Simulation summary

Al$_{8}$SbAs$_{7}$ (#216), Pb-for-Al substitution, ordered alloy, 16e site, 4 As neighbours at a mean 2.48 Å; r²SCAN with HSE06 band edges (remark: such peaks were too low in GaN; this method missed its lab check on levels); PL band maximum ħω_max for radiative capture of a VBM hole in charge state 0 0.98 eV
zinc-blende GaP, Mn in an interstitial position; r²SCAN with HSE06 band edges (remark: a lower state may be missing; such peaks were too low in GaN); luminescence band maximum for radiative capture of an electron by the defect with charge +2 1.03 eV